NbIr in Pmma, orthorhombic was studied in RPBE (remark: not checked against measurements; the lattice has imaginary phonons at 295 K in one or more functionals), where its G/A (ballistic) across (001) equals 0.805 ×10¹⁵ S/m², its G/A (ballistic) across (100) equals 0.688 ×10¹⁵ S/m², its G/A (ballistic) across (010) equals 0.944 ×10¹⁵ S/m², its G/A (ballistic) across (110) equals 0.952 ×10¹⁵ S/m², its G/A (ballistic) across (101) equals 0.814 ×10¹⁵ S/m² and its G/A (ballistic) across (011) equals 0.983 ×10¹⁵ S/m².

Within PBEsol, BaAlGe in P-6m2, hexagonal (crystal structure from r2SCAN) (remark: the lattice has imaginary phonons at 295 K in one or more functionals) is found to have a G/A (ballistic) across (0001) of 0.232 ×10¹⁵ S/m², a G/A (ballistic) across (10-10) of 0.408 ×10¹⁵ S/m², a G/A (ballistic) across (11-20) of 0.404 ×10¹⁵ S/m² and a G/A (ballistic) across (10-11) of 0.366 ×10¹⁵ S/m².

NbCoSi in Pnma (r2SCAN structure, axes b < a < c) was studied in r2SCAN, where its G/A (ballistic) across (001) equals 0.160 ×10¹⁵ S/m², its G/A (ballistic) across (100) equals 0.136 ×10¹⁵ S/m², its G/A (ballistic) across (010) equals 0.193 ×10¹⁵ S/m², its G/A (ballistic) across (110) equals 0.176 ×10¹⁵ S/m², its G/A (ballistic) across (101) equals 0.149 ×10¹⁵ S/m² and its G/A (ballistic) across (011) equals 0.188 ×10¹⁵ S/m².

Within r2SCAN + spin-orbit coupling, Rh2Si in Pnma, orthorhombic (DFT-r2SCAN optimised structure, b_0 < a_0 < c_0) is found to have a G/A (ballistic) across (001) of 0.541 ×10¹⁵ S/m², a G/A (ballistic) across (100) of 0.475 ×10¹⁵ S/m², a G/A (ballistic) across (010) of 0.464 ×10¹⁵ S/m², a G/A (ballistic) across (110) of 0.470 ×10¹⁵ S/m², a G/A (ballistic) across (101) of 0.508 ×10¹⁵ S/m² and a G/A (ballistic) across (011) of 0.500 ×10¹⁵ S/m².

NiB in Cmcm, orthorhombic (relaxed using the r2SCAN functional, a the shortest axis and b the longest) was studied in r2SCAN, where its G/A (ballistic) across (111) equals 0.677 ×10¹⁵ S/m².

B2 LuRh (crystal structure from r2SCAN) was studied in LAK, where its G/A (ballistic) across (001) equals 0.443 ×10¹⁵ S/m², its G/A (ballistic) across (110) equals 0.472 ×10¹⁵ S/m² and its G/A (ballistic) across (111) equals 0.482 ×10¹⁵ S/m².

Within LAK, Y4C5 in Pbam, orthorhombic (structure optimized with r2SCAN, axes chosen so that b > a > c) is found to have a G/A (ballistic) across (111) of 0.392 ×10¹⁵ S/m².

Within LAK, BaPdSb2 in Cmcm, orthorhombic (relaxed using the r2SCAN functional, a the shortest axis and b the longest) (remark: without dispersion, so weakly bound layers or chains may lie too far apart) is found to have a G/A (ballistic) across (111) of 0.307 ×10¹⁵ S/m².

HfPtSi in Pnma, orthorhombic (DFT-r2SCAN optimised structure, b_0 < a_0 < c_0) was studied in PBEsol, where its G/A (ballistic) across (111) equals 0.0588 ×10¹⁵ S/m².

TaCoB2 in Pnma (r2SCAN structure, axes b < a < c) was studied in LAK, where its G/A (ballistic) across (001) equals 0.260 ×10¹⁵ S/m², its G/A (ballistic) across (100) equals 0.199 ×10¹⁵ S/m², its G/A (ballistic) across (010) equals 0.248 ×10¹⁵ S/m², its G/A (ballistic) across (110) equals 0.248 ×10¹⁵ S/m², its G/A (ballistic) across (101) equals 0.237 ×10¹⁵ S/m² and its G/A (ballistic) across (011) equals 0.253 ×10¹⁵ S/m².

MnP-type WP in Pnma (r2SCAN structure, axes b < a < c) was studied in r2SCAN, where its G/A (ballistic) across (001) equals 0.318 ×10¹⁵ S/m², its G/A (ballistic) across (100) equals 0.511 ×10¹⁵ S/m², its G/A (ballistic) across (010) equals 0.444 ×10¹⁵ S/m², its G/A (ballistic) across (110) equals 0.467 ×10¹⁵ S/m², its G/A (ballistic) across (101) equals 0.441 ×10¹⁵ S/m² and its G/A (ballistic) across (011) equals 0.432 ×10¹⁵ S/m².

Within r2SCAN + spin-orbit coupling, Pd3TlH in Pm-3m, cubic (crystal structure from r2SCAN) is found to have a G/A (ballistic) across (001) of 0.158 ×10¹⁵ S/m², a G/A (ballistic) across (110) of 0.159 ×10¹⁵ S/m² and a G/A (ballistic) across (111) of 0.159 ×10¹⁵ S/m².

Sc9Ni5Ge8 in Immm, orthorhombic (r2SCAN-optimized geometry with lattice parameters a < b < c) was studied in PBEsol, where its G/A (ballistic) across (001) equals 0.153 ×10¹⁵ S/m², its G/A (ballistic) across (100) equals 0.415 ×10¹⁵ S/m², its G/A (ballistic) across (010) equals 0.235 ×10¹⁵ S/m², its G/A (ballistic) across (110) equals 0.391 ×10¹⁵ S/m², its G/A (ballistic) across (101) equals 0.409 ×10¹⁵ S/m² and its G/A (ballistic) across (011) equals 0.229 ×10¹⁵ S/m².

Within LAK, Ti3AuH3 in Pm-3n (r2SCAN structure) is found to have a G/A (ballistic) across (001) of 0.413 ×10¹⁵ S/m², a G/A (ballistic) across (110) of 0.416 ×10¹⁵ S/m² and a G/A (ballistic) across (111) of 0.435 ×10¹⁵ S/m².

Zr5Sn3 in P63/mcm, hexagonal (crystal structure from r2SCAN) was studied in r2SCAN + spin-orbit coupling, where its G/A (ballistic) across (0001) equals 0.313 ×10¹⁵ S/m², its G/A (ballistic) across (10-10) equals 0.210 ×10¹⁵ S/m², its G/A (ballistic) across (11-20) equals 0.213 ×10¹⁵ S/m² and its G/A (ballistic) across (10-11) equals 0.287 ×10¹⁵ S/m².

Within r2SCAN, C14 Laves phase Na2Ba (crystal structure from r2SCAN) (remark: a lower, magnetic state may exist) is found to have a G/A (ballistic) across (0001) of 0.141 ×10¹⁵ S/m², a G/A (ballistic) across (10-10) of 0.205 ×10¹⁵ S/m², a G/A (ballistic) across (11-20) of 0.211 ×10¹⁵ S/m² and a G/A (ballistic) across (10-11) of 0.202 ×10¹⁵ S/m².

Within HSE06, A15 Zr3Hg (crystal structure from r2SCAN) is found to have a G/A (ballistic) across (001) of 0.420 ×10¹⁵ S/m², a G/A (ballistic) across (110) of 0.433 ×10¹⁵ S/m² and a G/A (ballistic) across (111) of 0.431 ×10¹⁵ S/m².

LuGe2 in Cmcm (r2SCAN structure, axes c < a < b) was studied in PBEsol, where its G/A (ballistic) across (001) equals 0.716 ×10¹⁵ S/m², its G/A (ballistic) across (100) equals 0.611 ×10¹⁵ S/m², its G/A (ballistic) across (010) equals 0.394 ×10¹⁵ S/m², its G/A (ballistic) across (110) equals 0.604 ×10¹⁵ S/m², its G/A (ballistic) across (101) equals 0.641 ×10¹⁵ S/m² and its G/A (ballistic) across (011) equals 0.705 ×10¹⁵ S/m².

AuCd-type MoPt (DFT-r2SCAN optimised structure, b_0 < a_0 < c_0) was studied in PBEsol, where its G/A (ballistic) across (111) equals 0.884 ×10¹⁵ S/m².

Within PBEsol, La3Os in Pnma (r2SCAN structure, axes c < a < b) is found to have a G/A (ballistic) across (111) of 0.248 ×10¹⁵ S/m².

Within PBEsol, Zr5Sb3P in P63/mcm, hexagonal (crystal structure from r2SCAN) is found to have a G/A (ballistic) across (0001) of 0.494 ×10¹⁵ S/m², a G/A (ballistic) across (10-10) of 0.331 ×10¹⁵ S/m², a G/A (ballistic) across (11-20) of 0.333 ×10¹⁵ S/m² and a G/A (ballistic) across (10-11) of 0.440 ×10¹⁵ S/m².

Within HSE06, Hf3Ni2Si3 in Cmcm, orthorhombic (r2SCAN-optimized geometry with lattice parameters a < b < c) is found to have a G/A (ballistic) across (001) of 0.436 ×10¹⁵ S/m², a G/A (ballistic) across (100) of 0.307 ×10¹⁵ S/m², a G/A (ballistic) across (010) of 0.450 ×10¹⁵ S/m², a G/A (ballistic) across (110) of 0.337 ×10¹⁵ S/m², a G/A (ballistic) across (101) of 0.323 ×10¹⁵ S/m² and a G/A (ballistic) across (011) of 0.439 ×10¹⁵ S/m².

YNiAl3 in Pnma (r2SCAN structure, axes b < a < c) was studied in r2SCAN + spin-orbit coupling, where its G/A (ballistic) across (111) equals 0.524 ×10¹⁵ S/m².

Within PBEsol, body-centered cubic K (crystal structure from r2SCAN) is found to have a G/A (ballistic) across (001) of 0.328 ×10¹⁵ S/m², a G/A (ballistic) across (110) of 0.327 ×10¹⁵ S/m² and a G/A (ballistic) across (111) of 0.328 ×10¹⁵ S/m².

Within LAK, LiPt in P-6m2, hexagonal (crystal structure from r2SCAN) is found to have a G/A (ballistic) across (0001) of 0.242 ×10¹⁵ S/m², a G/A (ballistic) across (10-10) of 0.899 ×10¹⁵ S/m², a G/A (ballistic) across (11-20) of 0.948 ×10¹⁵ S/m² and a G/A (ballistic) across (10-11) of 0.803 ×10¹⁵ S/m².

Within r2SCAN, TlCu2Te2 in I4/mmm, tetragonal (crystal structure from r2SCAN) is found to have a G/A (ballistic) across (001) of 0.123 ×10¹⁵ S/m², a G/A (ballistic) across (100) of 0.348 ×10¹⁵ S/m², a G/A (ballistic) across (110) of 0.364 ×10¹⁵ S/m², a G/A (ballistic) across (101) of 0.338 ×10¹⁵ S/m² and a G/A (ballistic) across (111) of 0.360 ×10¹⁵ S/m².

CrB-type VB was studied in HSE06 (remark: not checked against measurements), where its G/A (ballistic) across (001) equals 0.564 ×10¹⁵ S/m², its G/A (ballistic) across (100) equals 0.432 ×10¹⁵ S/m², its G/A (ballistic) across (010) equals 0.547 ×10¹⁵ S/m², its G/A (ballistic) across (110) equals 0.448 ×10¹⁵ S/m², its G/A (ballistic) across (101) equals 0.504 ×10¹⁵ S/m² and its G/A (ballistic) across (011) equals 0.564 ×10¹⁵ S/m².

Within LAK, Ti5CuSb3 in P63/mcm, hexagonal (crystal structure from r2SCAN) is found to have a G/A (ballistic) across (0001) of 0.427 ×10¹⁵ S/m², a G/A (ballistic) across (10-10) of 0.255 ×10¹⁵ S/m², a G/A (ballistic) across (11-20) of 0.259 ×10¹⁵ S/m² and a G/A (ballistic) across (10-11) of 0.382 ×10¹⁵ S/m².

Within PBEsol, Li3Au in Fm-3m (r2SCAN structure) (remark: the lattice has imaginary phonons at 295 K in one or more functionals) is found to have a G/A (ballistic) across (001) of 0.635 ×10¹⁵ S/m², a G/A (ballistic) across (110) of 0.578 ×10¹⁵ S/m² and a G/A (ballistic) across (111) of 0.617 ×10¹⁵ S/m².

Within PBEsol, Mo3B2 in P4/mbm, tetragonal (remark: not checked against measurements) is found to have a G/A (ballistic) across (001) of 0.769 ×10¹⁵ S/m², a G/A (ballistic) across (100) of 0.916 ×10¹⁵ S/m², a G/A (ballistic) across (110) of 0.890 ×10¹⁵ S/m², a G/A (ballistic) across (101) of 0.773 ×10¹⁵ S/m², a G/A (ballistic) across (111) of 0.790 ×10¹⁵ S/m² and an orientation-averaged ballistic conductance per unit area of 0.850 ×10¹⁵ S/m².

Within LAK, NaZnSb in P4/nmm, tetragonal (crystal structure from r2SCAN) (remark: its Fermi surface is small, so slight doping could change this greatly; it has a gap, or nearly one, in some functional, so may be no metal) is found to have a G/A (ballistic) across (001) of 0.0130 ×10¹⁵ S/m², a G/A (ballistic) across (100) of 0.0464 ×10¹⁵ S/m², a G/A (ballistic) across (110) of 0.0515 ×10¹⁵ S/m², a G/A (ballistic) across (101) of 0.0419 ×10¹⁵ S/m² and a G/A (ballistic) across (111) of 0.0479 ×10¹⁵ S/m².

Within r2SCAN, Lu5Ir3 in P63/mcm (r2SCAN structure) is found to have a G/A (ballistic) across (0001) of 0.250 ×10¹⁵ S/m², a G/A (ballistic) across (10-10) of 0.252 ×10¹⁵ S/m², a G/A (ballistic) across (11-20) of 0.251 ×10¹⁵ S/m² and a G/A (ballistic) across (10-11) of 0.265 ×10¹⁵ S/m².